tetragonal Cd₄SeSTe₂ (I-4, no. 82)
functional: DFT-LDA
hole effective mass mh* harmonically averaged over directions: 0.117 m₀

tetragonal CrRh (P4/mmm, no. 123), (110) surface, 11.1 Å thick layer
functional: v2-sregTM
work function: 4.61 eV

AgZnVO4, (100) film, about 8 Å thick, with Se for the outermost O
functional: HISS
E_vac − E_VBM: 6.40 eV

TiNb4C4 (I4/m), O substituting for C, 1 in 16
functional: GGA-PBEsol
electronic density of states near the Fermi level (within about 0.4 eV): 0.443 states/eV per atom

Ba3Zn2Ge2 (Immm)
functional: r²SCAN
electronic density of states near the Fermi level (within about 0.4 eV): 0.521 states/eV per atom

tetragonal silver(II) sulfate (I-4, no. 82), N-for-O substitution, on 1 of 16 sublattice sites
functional: r²SCAN
unit cell dimension a: 5.653 Å
c: 5.359 Å
d_avg (doped site to nearest atom): 1.632 Å
ΔV/V (per-atom volumes): 5.288 %

W3MoS5Te3 (P3m1), Se substituting for Te (site 1 of 3), 1 in 9
functional: optB88-vdW
calculated electronic gap between occupied and empty levels: 0.000 eV

In2Ga2AsSb3 (P3m1)
functional: GGA-PBEsol
shear modulus (VRH average): 23.15 GPa
polycrystalline Young's modulus (Hill): 59.76 GPa
stiffness matrix element C11: 77.62 GPa
stiffness matrix element C12: 34.19 GPa
stiffness matrix element C13: 25.88 GPa
stiffness matrix element C33: 102.6 GPa

monoclinic TiMo₃S₇Se (Pm, no. 6), neutral S vacancy (site 7 of 7), periodic cell with 24 atoms
functional: vdW-DF-cx
electronic density of states near the Fermi level (within about 0.4 eV): 0.416 states/eV per atom

rhombohedral Ir₂CoPt (R3m, no. 160), (11-20) surface, 5.4 Å thick layer
functional: HISS
calculated bandgap energy: 0.00 eV

orthorhombic VCr₃ (Cmcm, no. 63), (001) surface, 4.0 Å thick layer
functional: optPBE-vdW
electronic density of states near the Fermi level (within about 0.2 eV): 1.398 states/eV per atom

trigonal TaMoS₃Se (P3m1, no. 156)
functional: rVV10
electronic density of states near the Fermi level (within about 0.4 eV): 0.371 states/eV per atom

Hf2Ti5N7 (R-3m)
functional: HSE
electronic density of states near the Fermi level (within about 0.4 eV): 0.313 states/eV per atom

rhombohedral vanadium(III) sulfide (R-3c, no. 167), (10-11) surface, 4.6 Å thick layer
functional: PBEsol+DMFT
maximum long-time d-shell magnetic moment in the paramagnetic phase: 1.267 μ_B
largest unscreened (instantaneous) d-shell local moment: 2.132 μ_B

D022 titanium trialuminide (I4/mmm, no. 139), Hg-for-Al substitution (site 1 of 2), on 1 of 27 sublattice sites
functional: HSE
remark: doubtful: it includes the strain energy of another functional's geometry
energy of substitution: 1.40 eV

cubic TaPtAl (F-43m, no. 216), (110) surface, 10.6 Å thick layer
functional: GGA-PBEsol
calculated bandgap energy: 0.00 eV